formula & system & method & remark & shortest Ge-S distance (Ge with 5 neighbors) [Å] & longest Ge-S distance (Ge with 5 neighbors) [Å] \\
\hline
monolayer GeS (SnS type) & biaxial strain: +2%, starting geometry for relaxation: polar & r2SCAN+rVV10 & not checked against measurements & 2.40 & 3.59 \\